Crystal & Space group & System & Functional & Computed band gap [eV] & measured \\
\hline
B2 NiAl & Pm-3m & -1% biaxial strain in the (110) plane & GGA-PBE & 0.00 & unstrained NiAl (CsCl structure, Pm-3m): band gap = 0 eV (metallic, no gap) \\